Simulation summary

* Ba2HfSe4 [I4/mmm]: HSE06 hybrid DFT calculated direct gap Eg^dir 1.39 eV
* CuSeCN [P63mc]: r2SCAN meta-GGA DOS effective mass of electrons mde 1.349 m0, lightest principal electron mass 0.456 m0, electron effective mass in the heaviest direction 1.48 m0, splitting between the lowest and next conduction bands at the conduction band minimum 0.26 eV, hole density-of-states effective mass 1.337 m0, effective hole mass mh* along the direction of smallest mass 0.784 m0
* thorium triselenide (ThSe3) [P21/m]: rev-vdW-DF2 mean atomic volume 28.9 Å3/atom
* Hg2B5O9Cl·H2O [P1]: DFT (PBEsol) ρ 5.08 g/cm^3
* rubidium lead mercury bromide (Rb2PbHgBr6) [Fm-3m]: r²SCAN+rVV10 electron effective mass m* 0.23 m0
* MnF2 [Fm-3m]: r2SCAN meta-GGA formation enthalpy -2.86 eV per atom; vs lab value: MnF2 (P42/mnm): formation enthalpy = -189 kcal/mol (single crystal, 298 K)
* Ba-Bi compound Ba2Bi [I4/mmm]: r²SCAN+rVV10 width of the energy window where the principal components of Re ε differ in sign 0.22 eV, chroma C* 3, lightness index L* 69, CIE a* -2, b* (yellowness/blueness) 1, lowest principal plasma energy 0.53 eV
* yttrium platinum nitride (Y2PtN2) [I4/mmm]: HSE06 with spin-orbit coupling HSE06 band gap including spin–orbit coupling 0.00 eV, signed inversion gap at the HSE06 level (positive if normal, negative if inverted) -0.54 eV, topological bandgap Eg,topo (HSE06) 0.00 eV
* Li2RhBi [F-43m], wavelength: 633, thickness: 10: PBEsol, for the best-conducting or the mean polarisation lowest plasmon energy for the most conductive or the average polarisation 2.63 eV
* trisodium yttrium hexafluoride (Na3YF6) [Pc]: r2SCAN meta-GGA formation enthalpy -3.53 eV per atom
* cesium cadmium telluride (Cs2CdTe2) [Ibam]: r²SCAN+rVV10 ρ 4.69 g/cm^3, formation energy ΔEcp relative to the most competing phases -42 meV per atom, E_coh per atom 2.67 eV per atom
* NH4CuMoS4 [I-4]: r²SCAN+rVV10 calculated electronic band gap 1.29 eV
* CaGeSiO5 [C2/c]: r2SCAN meta-GGA electron effective mass m* 0.48 m0
* BaPt [P63/mmc]: linear response in PBEsol electron-phonon coupling constant 0.13
* Cs-Ag-Cd compound Cs2Ag2Cd [R-3m]: r2SCAN meta-GGA total magnetic moment per atom 0.00 μB/atom
* sodium zinc phosphide (NaZn4P3) [R-3m]: r²SCAN, of the electrons alone, at long wavelengths refractive index 3.134, optical birefringence 0.460